| Formula | Symmetry | Method | Result |
|---|---|---|---|
| Y2Ni4GeP3 | #99 | r²SCAN | average QTAIM charge of Y 1.73 e; average QTAIM charge of Ni -0.12 e; average QTAIM charge of Ge -0.40 e; average QTAIM charge of P -0.85 e |
| LiAgV2O4F4 | P2/c | r²SCAN | average QTAIM charge of Li 0.93 e; average QTAIM charge of Ag 0.89 e; average QTAIM charge of V 2.36 e; average QTAIM charge of O -0.91 e; average QTAIM charge of F -0.73 e |
| KCu2Se2 | I4/mmm | r²SCAN | average QTAIM charge of K 0.81 e; average QTAIM charge of Cu 0.43 e; average QTAIM charge of Se -0.84 e |
| ZrSeS | P3m1 | r2SCAN+rVV10 | average QTAIM charge of Zr 2.11 e; average QTAIM charge of Se -0.99 e; average QTAIM charge of S -1.12 e |
| C18H38N4O7 | #5 | r2SCAN+rVV10 | average QTAIM charge of C 0.45 e; average QTAIM charge of H 0.16 e; average QTAIM charge of O -1.27 e; average QTAIM charge of N -1.26 e |
| La4Pd2Sn5 | #12 | r²SCAN | average QTAIM charge of La 1.41 e; average QTAIM charge of Pd -0.97 e; average QTAIM charge of Sn -0.74 e |
| K4LiCu3F12 | #229 | r²SCAN | average QTAIM charge of K 0.90 e; average QTAIM charge of Li 0.93 e; average QTAIM charge of Cu 1.53 e; average QTAIM charge of F -0.76 e |
| CuMn5O12 | C2/m | r2SCAN+U+rVV10 | average QTAIM charge of Cu 1.44 e; average QTAIM charge of Mn 1.99 e; average QTAIM charge of O -0.95 e |